| crystal | system | theory | remark | result |
|---|---|---|---|---|
| amorphous In-Ga-Zn-O (In:Ga:Zn = 3:1:1) | H on metal at an O vacancy holding two H (charge +2) | HSE06 on r2SCAN geometries | such values missed their lab check, which had only other elements; a learned potential made the glass | magnitude of the ²H NQCC C_Q, 4-site average 0.056 MHz; ²H quadrupole coupling e²qQ/h (C_Q), smallest magnitude among 4 sites 0.039 MHz; largest absolute ²H quadrupole coupling constant C_Q among 4 sites 0.063 MHz; variability (1 SD) in the magnitude of the ²H QCC (C_Q) across 4 sites 0.011 MHz |
| a-InGaZnO4 (low density, 5.53 g/cc) | hydroxyl's H at interstitial H (charge +1) | HSE06 on r2SCAN geometries | such values missed their lab check, which had only other elements; a learned potential made the glass; some sites aren't minima in HSE06; some sites include a lasting rearrangement of the glass | magnitude of the ²H NQCC C_Q, 32-site average 0.254 MHz; ²H quadrupole coupling e²qQ/h (C_Q), smallest magnitude among 32 sites 0.125 MHz; largest absolute ²H quadrupole coupling constant C_Q among 32 sites 0.310 MHz; variability (1 SD) in the magnitude of the ²H QCC (C_Q) across 32 sites 0.047 MHz; absolute ²H quadrupole coupling constant C_Q, averaged over the 5 sites where the attached O is coordinated by 1 Ga and 2 Zn 0.266 MHz; size of the quadrupole coupling C_Q of ²H (mean over the 4 sites where its O is bonded to 2 In) 0.257 MHz |
| a-In-Zn-O (cation ratio In:Zn = 1:1) | hydroxyl's H at interstitial H (charge +1) | r²SCAN | such values missed their lab check, which had only other elements; a learned potential made the glass; some sites aren't minima in HSE06; most sites include a lasting rearrangement of the glass | absolute ²H quadrupole coupling constant C_Q, averaged over the 3 sites where the attached O is coordinated by 1 In and 2 Zn 0.254 MHz; size of the quadrupole coupling C_Q of ²H (mean over the 3 sites where its O is bonded to 3 Zn) 0.192 MHz |